bare Mo(110), reaction [C2H3O]* + Ru(EtCp)2 → EtCp* + [C2H3O]Ru(EtCp)* (Ru(EtCp)2 = bis(ethylcyclopentadienyl)ruthenium) at a full inhibitor layer of acetic acid (bound by AcOH → C2H3O* + O* + ½ H2; 3.9 per nm²), 1.54 nm² cell
functional: r²SCAN+rVV10
remark: not checked against measurements; an unconfirmed saddle; its electronic state is in doubt
transition-state level, with the zero of energy at the separated reactants: 2.25 eV
activation barrier relative to the adsorbed state: 3.29 eV

amorphous HfO2 surface bearing 6.7 OH groups per nm², reaction O-H* + Hf(OtBu)4 → O-Hf(OtBu)3* + tBuOH (Hf(OtBu)4 = tetrakis(tert-butoxo)hafnium) at a full inhibitor layer of aniline (bound by aniline + OH* → C6H6N* + H2O; 4.2 per nm²), less one molecule per cell,, surface cell area 1.19 nm²
functional: ωB97M-V//r²SCAN+rVV10
remark: not checked against measurements; a surface atom is drawn up, over an unknown barrier; an unconfirmed saddle; one patch of a glass that a learned potential made
transition-state level, with the zero of energy at the separated reactants: 0.22 eV
inhibitor-induced shift in transition-state energy (inhibited minus uninhibited surface, each at its best site): 2.34 eV

amorphous Al2O3 surface bearing 7.2 OH groups per nm², reaction [C5H7O2]* + Mo(CO)6 → [C5H7O2]Mo(CO)5* + CO at a full inhibitor layer of acetylacetone (enol) (bound by Hacac + OH* → C5H7O2* + H2O; 3.6 per nm²), surface cell area 1.11 nm²
functional: r²SCAN+rVV10
remark: not checked against measurements; one patch of a glass that a learned potential made; the slab has a lower form
transition-state level, with the zero of energy at the separated reactants: 0.78 eV
activation barrier relative to the adsorbed state: 1.27 eV
reaction energy before product desorption, relative to the separated reactants: 0.42 eV
energy of the separated products relative to the separated reactants: 0.43 eV

Co native oxide surface model: wurtzite CoO(0001), 5.7 OH/nm², all bridging, reaction MoCl5 → MoCl5* (between the inhibitors) at a full inhibitor layer of acetic acid (bound by AcOH + OH* → C2H3O2* + H2O; 5.7 per nm²), less one molecule per cell,, surface cell area 1.40 nm²
functional: rev-vdW-DF2//r²SCAN+rVV10
remark: not checked against measurements; its electronic state is in doubt; the top may be a constrained point on the way into the layer; this method nearly closes the oxide's gap
transition-state level, with the zero of energy at the separated reactants: -0.78 eV
activation barrier relative to the adsorbed state: 0.45 eV

bare W(110), reaction MoCl5 → MoCl4* + Cl* at a full inhibitor layer of C6H6 (bound by C6H6 → C6H5* + ½ H2; 2.7 per nm²), less one molecule per cell,, 1.48 nm² cell
functional: r²SCAN+rVV10
remark: not checked against measurements; from a constrained structure, not a true saddle
transition-state level, with the zero of energy at the separated reactants: -5.65 eV
activation barrier relative to the adsorbed state: 0.30 eV
inhibitor-induced shift in transition-state energy (inhibited minus uninhibited surface, each at its best site): 1.11 eV

a-Si3N4 with 4.3 NH2/nm² and 4.3 NH/nm², reaction N-H* + RuO4 → N-RuO3(OH)*, surface cell area 1.16 nm²
functional: optB88-vdW//r²SCAN+rVV10
remark: r2SCAN+rVV10 missed its lab check on barriers; a lower path may exist; a spin crossing wasn't calculated; its edge-sharing tetrahedra may be unusually reactive; one patch of a glass that a learned potential made; the slab has a lower form
transition-state level, with the zero of energy at the separated reactants: 0.33 eV

amorphous SiO2 network averaging 1/6 OH group per Si atom (model stoichiometry Si36O75H6), reaction Si-OH + HF → Si-F + H2O of one molecule with one Si-OH bond, for a representative 1.61 Å bond between the Si under attack (bound to 4 O) and the leaving-group O (bound to 1 H and 1 Si, bond angle 124°)
functional: rev-vdW-DF2 on r²SCAN+rVV10 geometries
remark: barely checked against measurements; the glass is a bond-switching model; probably about 0.2 eV too low, to judge by coupled cluster on molecules; the highest of 2 saddles
E(TS) − E(free molecule) − E(empty glass): 0.57 eV
transition-state energy above the molecule's lowest state beside the bond: 1.12 eV

methylated amorphous SiO2 (a model of SiOCH), with 2.8 Si-CH3 and 1.4 OH per nm², reaction [C4H10O3Si]H* + Ru(EtCp)2 → [C4H10O3Si]Ru(EtCp)* + EtCpH (Ru(EtCp)2 = bis(ethylcyclopentadienyl)ruthenium) at a full inhibitor layer of butyltrihydroxysilane (bound by Si(nBu)(OH)3 → SiC4H11O3* + H*; 2.8 per nm²), 1.45 nm² cell
functional: ωB97M-V//r²SCAN+rVV10
remark: not checked against measurements; one patch of a glass that a learned potential made; the slab may have a lower form
transition-state level, with the zero of energy at the separated reactants: 1.83 eV
activation barrier relative to the adsorbed state: 2.74 eV
reaction energy before product desorption, relative to the separated reactants: 0.72 eV
energy of the separated products relative to the separated reactants: 2.10 eV